Calculated properties

formula  case  method  remark  Mg 2p3/2 binding energy (referenced to the vacuum level of the adsorbate-free surface, calibrated to one measured line) [eV]
MgO(111) after surface hydroxylation, with 13.1 OH/nm² in bridging positions  surface Mg atom (bonded to 5 O; 1.1 Å below the adsorbate-free surface's top heavy atom) beside intact adsorbed SiH2Cl2, surface coverage 1.09 nm⁻²  r2SCAN ΔSCF on r2SCAN+rVV10 geometries  its lab check passed, but had no case like this; its calibration, in a metal, may not carry over; at best metastable, as a reacted form is lower; a bond of the surface opens  51.89